Simulation summary

DFT-PBEsol run on BaLa2Zn3 in P4/mmm, (110) surface, 8.0 Å film finished: work function φ = 2.88 eV
hybrid DFT (HSE06) run on ScSe2, neutral vacancy on the selenium sublattice (3-fold site) in a sheet, 36-atom cell finished: IP = 6.45 eV
N12 run on Zn2VO4 in Imma, Au substituting for Zn (4-fold site), 1 in 8 finished: total magnetization of the cell = 2.999 μ_B, max. atomic spin moment m_s = 0.790 μ_B
hybrid DFT (HSE06) run on Mg5RhCu in C2/m finished: volume = 19.2 A^3/atom
PBEsol+SOC run on fcc iron in Fm-3m, platinum on a lattice site, 1 in 27 finished: mean density of states in a window of roughly ±0.4 eV centred on E_F = 1.256 states/eV per atom, total magnetization of the cell = 68.9 μ_B, max. atomic spin moment m_s = 2.636 μ_B, largest magnitude of the atomic orbital moment μ_L = 0.079 μ_B
MEAM (force field) run on MnCo5 in P4/mmm, (101) surface, 7.1 Å film finished: surface energy per unit area = 1.95 J/m^2
DFT (r2SCAN) run on Ba2InGa7 in P-4m2, neutral Ga vacancy (site 4 of 5), 30-atom cell, from the pure elements (remark: doubtful) finished: formation energy = 1.53 eV
rVV10 run on BaMgPt2Al in I-4m2, (100) surface, 8.6 Å film finished: work function φ = 3.53 eV
r2SCAN50 run on rock-salt scandium nitride, rhodium substitutional on scandium, 1 in 27 finished: theoretical largest energy gap near the Fermi level = 3.870 eV, theoretical HOMO-LUMO energy gap ΔE_HL = 3.870 eV; vs experiment: undoped ScN (Fm-3m): band gap = 0.9 eV
hybrid DFT (HSE06) run on Bi3Te2Se2 in C2/m finished: formation energy = -0.24 eV atom⁻¹
HISS run on Fr2RbGaF6 in Fm-3m, germanium substitutional on gallium, 1 in 4 finished: theoretical largest energy gap near the Fermi level = 5.774 eV, theoretical HOMO-LUMO energy gap ΔE_HL = 1.881 eV, total magnetization of the cell = 1 μ_B, max. atomic spin moment m_s = 0.329 μ_B
DFT (r2SCAN) run on Sc3GaAl2N6 in P-3m1, neutral scandium-on-gallium antisite, 48-atom cell finished: average outward displacement of the defect's nearest neighbors = 0.047 Å, largest displacement magnitude among host-lattice atoms = 0.060 Å